DFT results

Ti2AsTe2 [R-3m] by optB86b-vdW -> net magnetic moment 0.0 μB per atom
Ag1 N40 Si29 [#6] by DFT (r2SCAN) -> net magnetic moment 0.0 μB per atom
Al2 Bi1 Nd1 O6 [#146] by hybrid DFT (HSE06) (remark: 4f moments left out) -> net magnetic moment 0.0 μB per atom
Hf6Ni8Be15 [Fm-3m] by DFT-PBEsol -> net magnetic moment 0.0 μB per atom
As1 Cr1 O4 [#62] by r2SCAN+U (remark: the magnetic order is undecided) -> net magnetic moment 0.5 μB per atom
O4 Os1 Zn1 [#65] by DFT (r2SCAN) -> net magnetic moment 0.0 μB per atom
Ca1 Eu2 Ga1 [#123] by r2SCAN+rVV10 -> net magnetic moment 0.0 μB per atom
Ca1 Ir1 Zn3 [#63] by DFT (r2SCAN) -> net magnetic moment 0.0 μB per atom
α-Fe2O3 [#167] by DFT (r2SCAN) -> net magnetic moment 0.0 μB per atom [measured: saturation moment per atom = 0.002 μB (α (hematite), in a saturating field, along perpendicular to [111], weak ferromagnetic moment of canted antiferromagnet)]
Al1 Pd6 [#166] by r2SCAN+rVV10 -> net magnetic moment 0.0 μB per atom
Al1 Au3 N20 O56 [#2] by HSE06+D3 -> net magnetic moment 0.0 μB per atom
Ba2 Cu2 Hf1 Se5 [#12] by r2SCAN+rVV10 -> net magnetic moment 0.0 μB per atom
ordered RbMg0.5Zn0.5F3 [#123] by DFT (r2SCAN) -> net magnetic moment 0.0 μB per atom
B2 Ir3 [#43] by DFT (r2SCAN) -> net magnetic moment 0.0 μB per atom
Be4 Ir1 Ti1 [#216] by DFT (r2SCAN) -> net magnetic moment 0.0 μB per atom
NdPd3Si2 [Imma] by DFT (r2SCAN) (remark: 4f moments left out; the magnetic order is undecided) -> net magnetic moment 0.0 μB per atom
Mn1 N48 W23 [#21] by DFT (r2SCAN) (remark: the magnetic order is undecided) -> net magnetic moment 0.0 μB per atom
double perovskite Sr2CdTeO6 by r2SCAN+rVV10 -> net magnetic moment 0.0 μB per atom
Na2HfO3 [C2/m] by DFT (r2SCAN) -> net magnetic moment 0.0 μB per atom
Ir1 Ni1 O4 [#65] by DFT (r2SCAN) -> net magnetic moment 0.0 μB per atom
Al4 Ho1 Ti2 [#139] by DFT (r2SCAN) (remark: 4f moments left out) -> net magnetic moment 0.0 μB per atom
Ag1 Bi24 Sb7 Se48 [#8] by r2SCAN+rVV10 -> net magnetic moment 0.0 μB per atom
Al2 Ba3 Ge3 [#63] by DFT (r2SCAN) -> net magnetic moment 0.0 μB per atom
As2 Cs2 O8 Ti1 [#62] by DFT (r2SCAN) -> net magnetic moment 0.0 μB per atom